dissociation of adsorbed CH3CH2CH2 into CH3CH2CH* and H* on Si-terminated C54 TiSi2(111) was studied in optB88-vdW//rev-vdW-DF2 (remark: the same calculation in rev-vdW-DF2 missed its lab check), where its transition-state energy relative to the adsorbed reactant equals 0.91 eV.